one Sb atom on free-standing monolayer 1H-WSe2 with two neighbouring Se vacancies in the upper face, where it lands from above
functional: r2SCAN+rVV10
Bader charge of Sb: -0.02 e
Hirshfeld moment of Sb: 0.16 μB
net spin moment: 1 μB
shortest Sb-W distance: 2.75 Å